DFT results

With DFT-r2SCAN, we obtain for N_O in monoclinic hafnium(IV) oxide (space group P21/c) (O site type: 4 × Hf at mean 2.20 Å, spin polarization 1 μB at q = 0 and 0 μB at q = -1, metastable minimum used for q = 0) (remark: one charge is never the lowest (negative U); the host also self-traps holes; such energies were too low in their lab check) a vertical photoionisation energy for hole release from charge state 0 of 1.94 eV.